DFT results

HSE12s predicts that TiTa4NbC6 in P3m1 has a density of states within about 0.4 eV of the Fermi level of 0.261 states/eV per atom.

r2SCAN+D3(BJ)-ATM predicts that Ba2SrCu3O6 in C2/m has a density of states within about 0.4 eV of the Fermi level of 0.195 states/eV per atom and an energy of mixing from SrCuO2 and BaCuO2 in the P4/mmm structure of 12.21 meV/atom.

SCAN gives ordered Sr0.5Ca1.5Mg3Ga in R3m a density of states within about 0.4 eV of the Fermi level of 0.600 states/eV per atom.

r²SCAN predicts that Co4GaAl2Sn in Pmmm has a density of states within about 0.4 eV of the Fermi level of 0.390 states/eV per atom, a spin polarisation near the Fermi level of 21.83 %, a highest zone-centre vibration of the computed cell of 330.6 cm⁻¹, a largest spin moment on one atom of 0.845 μB and an energy of mixing from Co4GaAl3 and Co4GaSn3 in the Pmmm structure of 20.63 meV/atom.

AM05 predicts that Nb6Cu3Ag in Amm2 has a density of states within about 0.4 eV of the Fermi level of 0.616 states/eV per atom.

LDA gives ordered HfS1.25Te0.75 in Pm a density of states within about 0.4 eV of the Fermi level of 0.161 states/eV per atom.

r2SCAN+D3(BJ) predicts that HfMoGe in Pnma (+1% strain applied along the [010] axis) has a density of states within about 0.4 eV of the Fermi level of 0.408 states/eV per atom, an energy relative to the unstrained cell of 0.737 meV/atom and a uniaxial stress, positive in tension of 1.477 GPa.

rVV10 predicts that MoPbO2 in C2/m has a density of states within about 0.4 eV of the Fermi level of 0.541 states/eV per atom, a shear modulus (Hill average) of 21.46 GPa, a Young's modulus (Hill average) of 59.71 GPa, a highest zone-centre vibration of the computed cell of 438.9 cm⁻¹, a largest spin moment on one atom of 1.625 μB and a Poisson's ratio (Hill average) of 0.391.